DFT results

193Ir Mössbauer spectroscopy of Sc₂Rh₄Ir₂C (space group I4/mmm, no. 139) was studied in r2SCAN meta-GGA, where its Ir Mössbauer isomer shift with respect to iridium metal equals 0.55 mm/s.
V₆WSi (space group Pm-3, no. 200) was studied in r2SCAN meta-GGA, where its bulk modulus B equals 210 GPa.
121Sb Mössbauer spectroscopy of Ba₂PdAu₃Sb₄ (space group P-4m2, no. 115) was studied in r2SCAN+rVV10, where its ⟨δ⟩ relative to InSb equals -0.66 mm/s.
Within r2SCAN meta-GGA, Nb₂Mn₃Ni (space group R-3m, no. 166) is found to have a cell volume per atom of 14.2 Å^3/atom.
Within r2SCAN+rVV10, Y₃InTe (space group P2₁/m, no. 11) is found to have an electronic DOS at the Fermi energy of 0.55 per eV per atom.
Within r2SCAN meta-GGA, Y3Mg3CuAgAl (space group P-6) is found to have a 450 nm reflectance of 58 %, a 550 nm reflectance of 68 %, a 633 nm reflectance of 64 % and a 650 nm reflectance of 64 %.
Within r2SCAN meta-GGA, Sc₄Hf₃O₁₂ (space group P1, no. 1) is found to have a mean net atomic charge of Sc from Bader analysis of 2.12 e, a mean net atomic charge of Hf from Bader analysis of 2.71 e and a mean net atomic charge of O from Bader analysis of -1.38 e.
Within r2SCAN+rVV10, MgSn4Te5 (space group R-3m) is found to have an abs. cross section per particle volume (small sphere in water, 400–700 nm) of 8.2 μm²/μm³ and an abs. cross section per particle volume (small sphere in water, 700–1350 nm) of 1.3 μm²/μm³.